Computed values

According to HSE06 hybrid DFT, ScLu3B8 (space group P6/mmm, #191) (-1% (11-20) biaxial strain) has a DOS near EF (about ±0.4 eV) of 0.219 states/eV per atom, an E_strain of 3.372 meV per atom and an average in-plane stress (σxx + σyy)/2 (tensile > 0) of -5.043 GPa. According to HSE06 hybrid DFT, Ti2Ni2Pd (space group C2/m) has a DOS near EF (about ±0.4 eV) of 0.527 states/eV per atom. According to DFT (PBEsol), Sn2Ir2Cu (space group C2/m, #12) has a DOS near EF (about ±0.4 eV) of 0.508 states/eV per atom and a highest Gamma-point phonon wavenumber of the calculated cell of 210.4 cm-1. At the AM05 level, In2AlCo6Sc3 (space group C2/m, #12) shows a DOS near EF (about ±0.4 eV) of 0.525 states/eV per atom.